formula & system & functional & remark & thermochemical threshold at 0 K [eV] \\
\hline
reaction HN$_3$(g) + e⁻ → N$_2$⁺(g) + NH⁻(g) + e⁻ & parent molecule: hydrazoic acid & ωB97M-V//ωB97X-D3(BJ) & not checked against measurements; unsure, as CCSD(T) disagrees & 16.26 \\
dissociative electron capture by gaseous SbO$_2$(OH) to give SbO(OH) + O⁻ & - & CCSD(T)//ωB97X-D3(BJ) & not checked against measurements & 0.93 \\
dissociative electron attachment to gas-phase Si(SiCl$_3$)Cl$_2$ forming SiCl$_3$⁻ and SiCl$_2$ & - & B2GP-PLYP-D3(BJ)//ωB97X-D3(BJ) & not checked against measurements & -1.24 \\
formation of the WBr2⁺/O⁻ ion pair in electron collisions with free WOBr2 molecules & - & PBE0-D3(BJ)//ωB97X-D3(BJ) & not checked against measurements; a ground state's spin is unsure & 13.98 \\
gas-phase dissociative ionization e⁻ + LaMe2(OH) → LaMe(OH) + CH3⁺ + 2 e⁻ & - & B2GP-PLYP-D3(BJ)//ωB97X-D3(BJ) & not checked against measurements & 12.31 \\
gas-phase dissociative ionization e⁻ + ZrCpH → ZrCp⁺ + H + 2 e⁻ & - & ωB97M-V//ωB97X-D3(BJ) & not checked against measurements & 8.60 \\
gas-phase dissociative electron attachment e⁻ + InMe2(NHMe) → InMe(NHMe)⁻ + CH3 & - & ωB97M-V//ωB97X-D3(BJ) & not checked against measurements & 1.23 \\
the gas-phase dissociative ionization e⁻ + AlEtCl → AlCl + C2H5⁺ + 2 e⁻ & - & r2SCAN-D4//ωB97X-D3(BJ) & not checked against measurements & 9.63 \\
polar dissociation of an isolated TaCl$_3$(NH$_2$) molecule to TaCl$_2$(NH$_2$)⁺ and Cl⁻ by electron impact & - & ωB97M-V//ωB97X-D3(BJ) & not checked against measurements & 7.83 \\
dissociative ionization of gaseous BH(OH)$_2$ into B(OH)$_2$ + H⁺ + 2 e⁻ by electron impact & - & B2GP-PLYP-D3(BJ)//ωB97X-D3(BJ) & not checked against measurements & 18.02 \\
capture of a free electron by vapor-phase WCl$_3$(NH$_2$) with dissociation to WCl$_3$⁻ + NH$_2$ & - & CCSD(T)//ωB97X-D3(BJ) & not checked against measurements & 1.69 \\
the gas-phase ion-pair formation e⁻ + FeCp(NH2) → FeCp⁺ + NH2⁻ + e⁻ & - & ωB97M-V//ωB97X-D3(BJ) & not checked against measurements & 9.60 \\
dissociative electron capture by gaseous SiH$_2$I to give SiHI + H⁻ & - & PBE0-D3(BJ)//ωB97X-D3(BJ) & not checked against measurements & 1.98 \\
reaction Ru(PF$_3$)$_4$(g) + e⁻ → Ru(PF$_3$)$_3$⁺(g) + PF$_3$⁻(g) + e⁻ & - & ωB97M-V//ωB97X-D3(BJ) & not checked against measurements & 9.41 \\
the gas-phase dissociative electron attachment e⁻ + SnCl3(acac) → SnCl2(acac) + Cl⁻ & acac: acetylacetonato & PBE0-D3(BJ)//ωB97X-D3(BJ) & not checked against measurements & -0.10 \\
the gas-phase dissociative ionization e⁻ + RhH(CO)4 → RhH(CO)3 + CO⁺ + 2 e⁻ & - & ωB97M-V//ωB97X-D3(BJ) & not checked against measurements & 14.88 \\